{"formula": "moganite (SiO₂)", "sg": "C2/c", "case": "+2% [001] uniaxial strain, lateral dimensions fixed", "xc": "PBEsol", "remark": "doubtful", "direction-averaged hole mass m_h (harmonic mean) [mₑ]": 3.037}
{"formula": "3C-SiC", "case": "+1% uniaxial deformation along [110]", "xc": "GLLB-SC", "CBM effective mass [mₑ]": 0.31, "measured": "unstrained SiC (zincblende, F-43m): electron mass 0.31 m_e"}
{"formula": "CdGeTi₂O₆", "sg": "R3", "xc": "PBEsol", "direction-averaged hole mass m_h (harmonic mean) [mₑ]": 3.181}
{"formula": "rock-salt TiN", "sg": "Fm-3m", "xc": "HSE06", "calculated energy gap [eV]": 0.00, "measured": "band gap 0 eV (rock-salt (B1), a metal, no gap)"}